According to PET-OMat-S (machine-learned potential), Bi1 Cd1 F1 Sr1 (space group P4/nmm) (+1% uniaxial strain along [110]) has an energy relative to the unstrained structure of 0.258 meV atom⁻¹ and a uniaxial normal stress (compression negative) of 0.322 GPa. According to hybrid DFT (HSE06), In1 Mg2 N1 (space group R3̄m) has a V/N of 17.1 Å3/atom.